Simulation summary

Compound	Space group	Theory	Theoretical smallest direct gap [eV]
orthorhombic Ba3HfTi2O9	Amm2	LDA	2.831